First-principles data

hexagonal Mg(0001) with an α-Ta(110) overlayer
functional: r²SCAN+rVV10
work of separation: 2.75 J/m²
shortest distance across: 2.95 Å
contact potential: 1.02 eV

R3c BiFeO3(11-20) on Pm-3m SrTiO3(110)
functional: r²SCAN+rVV10 with HSE06 band edges
valence offset (film less substrate): 0.44 eV
conduction offset (film less substrate): 0.48 eV
experiment: the interface of SrTiO3 with BiFeO3: valence band offset = 1 eV (BiFeO3's edge is the higher)

Pmmn Ag3Sn(001) on C2/c Bi2Ti4O11(100)
functional: r²SCAN+rVV10 with HSE06 band edges
remark: this method failed a lab check: a barrier's change between two metals on one substrate
electron barrier: 0.49 eV
hole barrier: 3.06 eV

monoclinic B4C(010) with a tetragonal Ni3P(100) overlayer
functional: r²SCAN+rVV10
remark: this method failed a lab check: work of separation
work of separation: 3.74 J/m²